Simulation summary

At the GGA-PBEsol level, triclinic SnAlAgTe<sub>3</sub>S in P1, No. 1 shows a m<sub>e</sub>* of 0.39 m_0.
According to GGA-PBEsol, monoclinic Li<sub>4</sub>SO<sub>3</sub>H<sub>4</sub> in Pm, No. 6 has a m<sub>e</sub>* of 0.51 m_0.
At the r²SCAN level, CsZnInF6 in P312 shows a m<sub>e</sub>* of 0.61 m_0.
According to r²SCAN, trigonal Zn<sub>2</sub>SrP<sub>2</sub> in P-3m1, No. 164 (under an applied pressure of 12 GPa) has a m<sub>e</sub>* of 0.34 m_0.
At the GGA-PBEsol level, cubic Al<sub>2</sub>RuTi in F-43m, No. 216 shows a m<sub>e</sub>* of 0.42 m_0.
At the BEEF-vdW level, monoclinic Sb<sub>4</sub>TeSe<sub>5</sub> in Cm, No. 8 shows a m<sub>e</sub>* of 0.20 m_0.
At the optB88-vdW level, tetragonal Cs<sub>2</sub>GeCl<sub>5</sub>I in I4mm, No. 107 shows a m<sub>e</sub>* of 0.50 m_0.
At the BEEF-vdW level, monoclinic Ba<sub>2</sub>GeS<sub>2</sub>Se<sub>2</sub> in P2<sub>1</sub>/m, No. 11 shows a m<sub>e</sub>* of 0.49 m_0.